CsTlCu₂Se₂ (Cmcm, No. 63) by r²SCAN+rVV10 -> EFG tensor eigenvalue Vzz for Cs 5.62 ×10²¹ V/m², Cs quadrupolar asymmetry parameter ηQ 0.83, magnitude of e²qQ/h at the Cs site 0.466 MHz, highest-frequency Cs NQR line 0.093 MHz, EFG tensor eigenvalue Vzz for Tl 8.62 ×10²¹ V/m², Tl quadrupolar asymmetry parameter ηQ 0.81